DFT results

perovskite (SrTiO3)_8 containing 1 substitutional Ba at Sr positions, stress σ = 0 by HSE06 on r2SCAN+rVV10 geometries (remark: not checked against measurements) => total energy minus the combined energy of 0.875 SrTiO3 and 0.125 BaTiO3, each in the perovskite structure 10.4 meV per formula unit